Formula	Symmetry	Case	Theory	Remark	Result
(101̄0)-oriented In₅GaP₆ surface	No. 157	12.5-Å-thick slab	GGA-PBE	-	ionization energy 5.2 eV
(0001)-oriented beta-germanium nitride surface	-	7.7-Å-thick slab	GGA-PBE	doubtful: it includes the strain energy of another functional's geometry	surface energy per unit area 1.9 J/m2
PAsO₄	No. 62	ultrathin sheet, thickness of 2 layers	r2SCAN+D3(BJ)	-	mean distance to the closest neighbouring atom 1.575 Å; thickness d from the bottommost to the topmost atom 9.249 Å; mean spacing of neighbouring layers 4.131 Å
HfSnS₄	No. 10	ultrathin sheet, thickness of 2 layers	PBE+D3(BJ)	-	mean distance to the closest neighbouring atom 2.549 Å; thickness d from the bottommost to the topmost atom 8.770 Å; mean spacing of neighbouring layers 5.828 Å